r²SCAN's bands fitted to HSE06's (with spin-orbit coupling) predicts that Mg5Te4S (space group I-4, tetragonal) (temperature: 600, bands: hse06, carriers: electrons, doping: 19) has a HSE06 band gap of the underlying bands, including spin–orbit coupling of 3.05 eV.

r²SCAN+rVV10 gives a Hg8Bi(2-12) slab (space group P-1, triclinic) a work function of 4.25 eV.

DFT (r2SCAN) predicts that Hf3GaC2 (space group P6_3/mmc, hexagonal) has a crystal density of 11.61 g/cc, an energy above the lowest-energy combination of other phases of -8 meV atom⁻¹, an E_coh of 7.15 eV per atom and an electronic density of states at the Fermi level N(EF) of 0.20 per eV per atom.

DFT (r2SCAN) predicts that ErCoRu (space group Imma, orthorhombic) has an incompressibility of 141 GPa.

isotropic Eliashberg theory in r²SCAN predicts that In3SiO6 (space group R-3, rhombohedral) has a Tc (iso. Eliashberg, r2SCAN) of 5.8 K.

DFT (r2SCAN) predicts that Mg5Pd10Si16 (space group F-43m) has an E_form of -0.45 eV per atom.

DFT (r2SCAN) predicts that Ti2VC3 (space group Immm, orthorhombic) has a r2SCAN electron-phonon resistivity at room temperature in the lowest-resistivity direction, including any SOC correction of 24.25 μΩ·cm.

r²SCAN+rVV10 gives AgCuHgGeS4 (space group I-4, tetragonal) a shear elastic modulus of 19 GPa and an elastic modulus of 53 GPa.

r²SCAN with the coupling to phonons gives NiPd2Te2 (space group Ibam, orthorhombic) a linear specific heat coefficient at the r2SCAN level of 7.81 mJ/(mol K²).

r²SCAN+U gives Cu6TiO8 (space group I422, tetragonal) a thermal-conductivity-weighted median phonon mean free path Λ50 at room temperature (Boltzmann transport, r2SCAN with Hubbard U) of 40.4 nm and a four-phonon scattering fraction for heat-carrying modes at room temperature from the Boltzmann transport equation with r2SCAN+U of 5.1 %.

hybrid DFT (HSE06) predicts that K2BaSnTe4 (space group I-42m, tetragonal) has an average volume per atom of 38.4 Å^3/atom.

Boltzmann equation in r²SCAN+rVV10 gives Sr2SCl2 (space group R-3m, rhombohedral) a relative coherence contribution to the lattice thermal conductivity at room temperature (BTE, r2SCAN) of 2.88 %, a ratio of maximum to minimum directional lattice thermal conductivity at room temperature from the Boltzmann transport equation with the r2SCAN functional of 4.74, a minimum principal component of κph(300 K) from the BTE at the r²SCAN level of 0.99 W m-1 K-1, a mean relative phonon linewidth at room temperature (BTE, r2SCAN) of 2.02 % and an average lattice thermal conductivity at room temperature (r2SCAN+rVV10) of 3.47 W m-1 K-1.

r²SCAN+U predicts that Gd3CuO6 (space group P-1, triclinic) (temperature: 300) has a four-phonon scattering fraction for heat-carrying modes at room temperature from the Boltzmann transport equation with r2SCAN+U of 14.4 % and a thermal-conductivity-weighted median phonon mean free path Λ50 at room temperature (Boltzmann transport, r2SCAN with Hubbard U) of 22.2 nm.

r²SCAN+rVV10 predicts that Cs2TeS2 (space group Cmc21) has an average volume per atom of 35.6 Å^3/atom.

r²SCAN+DMFT at 600 K with no U on the anions predicts that In3VO6 (space group R-3) (remark: as a metal, which may be false) has a conductivity spectral weight from 0 to 0.5 eV in DMFT, normalised to its band-theory value of 8 %, a daylight transmittance of a 10 nm film of the metal from dynamical mean-field theory of 88 %, a DMFT-calculated solar-weighted absorptance of the optically smooth metal of 84 %, a DMFT absorption coefficient at 633 nm of 3.0 per μm, a DMFT-calculated reflectivity R at λ = 633 nm of 16 % and a paramagnetic band gap in the DMFT optical calculation of 0.0 eV.

DFT (r2SCAN) predicts that K2Mg2Cd15 (space group R-3m, rhombohedral) has a r2SCAN electron-phonon resistivity at room temperature in the lowest-resistivity direction, including any SOC correction of 32.46 μΩ·cm.